Computed values

cubic In3La [Pm-3m, no. 221], in the LuIn3 lattice
functional: DFT-LDA
remark: doubtful
average DOS within approximately ±0.2 eV of the Fermi level: 0.509 states/eV per atom
mean Fermi velocity ⟨v_F⟩: 5.795 10⁵ m/s